Computed values

Formula & Space group & Theory & Compression modulus [GPa] \\
\hline
NaBa7Fe2Ti3Nb3O24 & R3m & r2SCAN+U & 139 \\